DFT results

1. tetragonal CdMg2Te4Zn [#82]: r2SCAN+D3(BJ) orientationally averaged electronic relative permittivity ε_r,∞ 6.121, polarization-averaged long-wavelength refractive index 2.474, birefringence Δn (n_e − n_o) 0.012
2. tetragonal HfS4Sr2 [#139]: HLE16 (remark: doubtful) orientationally averaged electronic relative permittivity ε_r,∞ 5.737, polarization-averaged long-wavelength refractive index 2.395
3. tetragonal ordered Hg0.2Zn0.8Te [#82]: r2SCAN (remark: doubtful) orientationally averaged electronic relative permittivity ε_r,∞ 8.685, polarization-averaged long-wavelength refractive index 2.947
4. rhombohedral InS3Y [#161]: r2SCAN orientationally averaged electronic relative permittivity ε_r,∞ 6.731, polarization-averaged long-wavelength refractive index 2.594, birefringence Δn (n_e − n_o) -0.007
5. Tl3VS4 [I-43m]: r2SCAN orientationally averaged electronic relative permittivity ε_r,∞ 7.089, polarization-averaged long-wavelength refractive index 2.663, birefringence Δn (n_e − n_o) 0.000
6. rhombohedral NaPt2Se3 [#166]: r2SCAN+D3(BJ) (remark: doubtful) orientationally averaged electronic relative permittivity ε_r,∞ 10.82, polarization-averaged long-wavelength refractive index 3.289
7. Mg2Sn2P3As [C2]: PBEsol (remark: doubtful) orientationally averaged electronic relative permittivity ε_r,∞ 10.00, polarization-averaged long-wavelength refractive index 3.163
8. monoclinic Au2S2Se2SiZn [#5]: PBEsol (remark: doubtful) orientationally averaged electronic relative permittivity ε_r,∞ 9.714, polarization-averaged long-wavelength refractive index 3.117
9. orthorhombic GeNa2PbSe2Te2 [#42]: r2SCAN orientationally averaged electronic relative permittivity ε_r,∞ 8.788, polarization-averaged long-wavelength refractive index 2.965
10. orthorhombic CN2Si [#31], +3% equibiaxial strain in (001), other strain components zero: r2SCAN+D3(BJ)-ATM orientationally averaged electronic relative permittivity ε_r,∞ 5.238, polarization-averaged long-wavelength refractive index 2.289
11. Ag2CdZn3Al2S8 [P1]: PBEsol orientationally averaged electronic relative permittivity ε_r,∞ 6.114, polarization-averaged long-wavelength refractive index 2.473
12. tetragonal AsBiCa2K2 [#99]: r2SCAN+D3(BJ)-ATM orientationally averaged electronic relative permittivity ε_r,∞ 5.723, polarization-averaged long-wavelength refractive index 2.392